Calculated properties

Task: estimate the HSEsol result for Al7Sn3 in C2/m (remark: doubtful).
Answer: density of states within about 0.2 eV of the Fermi energy 0.363 states/eV per atom

Task: estimate the LDA+SOC result for Cr2CuRuNi2Ga2 in C222 (remark: not the ground state).
Answer: density of states within about 0.2 eV of the Fermi energy 0.897 states/eV per atom, maximum site-projected spin moment 1.738 μ_B and maximum absolute local orbital moment 0.016 μ_B

Q: What does LDA (VWN) give for ZnSc2Hf3 in P4/mmm?
A: The density of states within about 0.2 eV of the Fermi energy is 1.189 states/eV per atom.

Q: What does r2SCAN give for TiV2SiC4 in P3m1 (uniaxial strain ∥ [0001]: +0.75%)?
A: The density of states within about 0.2 eV of the Fermi energy is 0.475 states/eV per atom, the ΔE vs. the undeformed cell is 0.569 meV atom⁻¹ and the uniaxial stress (tension positive) is 1.956 GPa.

Q: What does AM05 give for ZnRu3V2 in P4/mmm (uniaxial strain ∥ [001]: -1.6%)?
A: The density of states within about 0.2 eV of the Fermi energy is 0.684 states/eV per atom.

Task: estimate the LDA result for FeMoV2 in Fm-3m.
Answer: density of states within about 0.2 eV of the Fermi energy 0.567 states/eV per atom

Task: estimate the PBEsol result for tin arsenide in P6_3/mmc.
Answer: density of states within about 0.2 eV of the Fermi energy 0.277 states/eV per atom, Drude plasma energy ħω_p averaged over directions 5.778 eV, Drude ħω_p (ab-plane component) 5.157 eV, Drude ħω_p (c-axis component) 6.853 eV, orientation-averaged ρλ product 16.62 10⁻¹⁶ Ω m² and ab-plane ρ × λ 20.06 10⁻¹⁶ Ω m²

Q: What does GFN1-xTB (tight binding) give for 3R-niobium disulfide (+4.5% shear deformation between [11-20] and [0001]) (remark: doubtful: it relaxed to a cell whose proportions differ from the given one's by over 8%)?
A: The density of states within about 0.2 eV of the Fermi energy is 1.408 states/eV per atom, the mean carrier speed at the Fermi energy is 1.203 10⁵ m/s, the ΔE vs. the undeformed cell is -1.529 meV atom⁻¹ and the shear stress τ is -0.548 GPa.